C10H7N3 (space group P-1), +2.4% biaxial strain in the (010) plane, other dimensions held
functional: rVV10
remark: doubtful: the cell isn't fully relaxed
m_h* (harmonic average over directions): 7.705 mₑ
strain energy per atom: 1.207 meV per atom
mean in-plane normal stress in the tension-positive convention: 0.723 GPa

Mg4Pb3S6Se (space group R3m)
functional: LDA
m_h* (harmonic average over directions): 1.744 mₑ

monoclinic Mg2HfZrN4 (space group P2/m, monoclinic)
functional: r2SCAN
m_h* (harmonic average over directions): 0.482 mₑ
Hill-averaged shear modulus G_H: 138.5 GPa
isotropic Young's modulus in the Voigt–Reuss–Hill (VRH) scheme: 335.3 GPa
Poisson's ratio (Voigt–Reuss–Hill average): 0.211
longitudinal sound speed in the polycrystalline material: 7.425 km s⁻¹

monoclinic Cs4Pd2Te3Se (space group C2/m, monoclinic), Cm order with 0% unlike pairs
functional: optB88-vdW
m_h* (harmonic average over directions): 1.776 mₑ

monoclinic Mg4SSe2Te (space group C2, monoclinic)
functional: r2SCAN
remark: doubtful
m_h* (harmonic average over directions): 1.331 mₑ

C6H6N2OS2 (space group P21)
functional: r²SCAN+D3(BJ)
m_h* (harmonic average over directions): 4.265 mₑ

pyrochlore lanthanum zirconium oxide, +2% biaxial strain in the (001) plane
functional: SCAN
m_h* (harmonic average over directions): 0.821 mₑ

triclinic C18H10Cl2O2S2 (space group P-1, triclinic), at 0.5 GPa
functional: r²SCAN+D4
remark: doubtful
m_h* (harmonic average over directions): 5.176 mₑ

tetragonal AuHg2AlS4 (space group I-42m, tetragonal)
functional: r2SCAN
remark: doubtful: the gap is so narrow that the bands may be inverted
m_h* (harmonic average over directions): 0.981 mₑ

tetragonal Pb4SSe2Te (space group I-42m, tetragonal)
functional: LDA
remark: doubtful: the gap is so narrow that the bands may be inverted
m_h* (harmonic average over directions): 0.502 mₑ

triclinic AlGaP2Te4Se4 (space group P1, triclinic)
functional: HISS
remark: doubtful
m_h* (harmonic average over directions): 0.494 mₑ

rhombohedral BaCaScNbO6 (space group R3, rhombohedral), on the lattice of BaSrScNbO6
functional: SOGGA
remark: doubtful
m_h* (harmonic average over directions): 3.259 mₑ

tetragonal Be2SSe (space group I-42d, tetragonal), -3% biaxial strain in the (100) plane, other dimensions held
functional: TASK
m_h* (harmonic average over directions): 0.473 mₑ

monoclinic C4H8N2O4 (space group C2/m, monoclinic)
functional: rVV10
remark: doubtful
m_h* (harmonic average over directions): 5.260 mₑ

monoclinic La3CuO6 (space group P2/m, monoclinic)
functional: r2SCAN
m_h* (harmonic average over directions): 2.630 mₑ
Hill-averaged shear modulus G_H: 53.61 GPa
isotropic Young's modulus in the Voigt–Reuss–Hill (VRH) scheme: 141.4 GPa
Poisson's ratio (Voigt–Reuss–Hill average): 0.318
longitudinal sound speed in the polycrystalline material: 5.585 km s⁻¹

orthorhombic GaAlB2As4 (space group Ima2, orthorhombic)
functional: r2SCAN
m_h* (harmonic average over directions): 0.205 mₑ
energy relative to the Amm2 ordering: 15.63 meV per atom

Mg7Se5Te2 (space group R3m)
functional: SCAN
m_h* (harmonic average over directions): 0.548 mₑ

CuAlS2 (space group R-3m)
functional: PBEsol+U
m_h* (harmonic average over directions): 0.645 mₑ
measured: CuAlS2 (I-42d): hole mass 1.1 m_e (single crystal, heavy holes, topmost valence band V1, from exciton translation mass 1.0-1.3, exciton reflectivity analysis)

orthorhombic InGa2Sc3N6 (space group Amm2, orthorhombic), +1% biaxial strain in the (001) plane
functional: r2SCAN
m_h* (harmonic average over directions): 0.231 mₑ
strain energy per atom: 1.638 meV per atom
mean in-plane normal stress in the tension-positive convention: 2.138 GPa

tetragonal Bi3O4Br (space group P4/mmm, tetragonal)
functional: vdW-DF3-opt2
m_h* (harmonic average over directions): 2.961 mₑ
Hill-averaged shear modulus G_H: 34.47 GPa
isotropic Young's modulus in the Voigt–Reuss–Hill (VRH) scheme: 88.33 GPa
C11: 143.0 GPa
C12: 81.42 GPa

monoclinic Y4Hf3Si3O18 (space group Cm, monoclinic)
functional: r2SCAN
m_h* (harmonic average over directions): 1.674 mₑ

tetragonal AuInGeS4 (space group I-4, tetragonal)
functional: r2SCAN
m_h* (harmonic average over directions): 0.464 mₑ

rhombohedral TiSnPtS6 (space group R3, rhombohedral)
functional: rev-vdW-DF2
m_h* (harmonic average over directions): 0.996 mₑ

monoclinic Sr3Ga2As4 (space group C2/c, monoclinic)
functional: r2SCAN
m_h* (harmonic average over directions): 0.267 mₑ

monoclinic Li2ZnSiSe2Te2 (space group C2, monoclinic)
functional: PBEsol+U
m_h* (harmonic average over directions): 0.962 mₑ

monoclinic GeCl3F3Si (space group C2/m, monoclinic)
functional: HSE06+D3
remark: doubtful
m_h* (harmonic average over directions): 2.190 mₑ

monoclinic TaNb2VO10 (space group Cm, monoclinic), at 2 GPa
functional: PBEsol
m_h* (harmonic average over directions): 2.276 mₑ

tetragonal SiGeO4 (space group I-4, tetragonal), +3.6% shear strain between [100] and [001]
functional: LMBJ
remark: doubtful
m_h* (harmonic average over directions): 7.569 mₑ

trigonal Mg3SSe2 (space group P3m1, trigonal)
functional: r2SCAN
m_h* (harmonic average over directions): 0.850 mₑ

orthorhombic Sn2MgO3 (space group Pmn21, orthorhombic), +1% biaxial strain in the (001) plane
functional: BLYP
m_h* (harmonic average over directions): 0.651 mₑ

triclinic C14H12Cl6Si2 (space group P-1, triclinic), +0.5% biaxial strain in the (001) plane
functional: r²SCAN+D3(BJ)
remark: doubtful
m_h* (harmonic average over directions): 5.006 mₑ

orthorhombic ZnGaNO (space group Pca21, orthorhombic), +3% uniaxial strain along [100], other dimensions held
functional: r2SCAN
m_h* (harmonic average over directions): 0.451 mₑ
strain energy per atom: 8.971 meV per atom
uniaxial stress σ (positive in tension): 8.218 GPa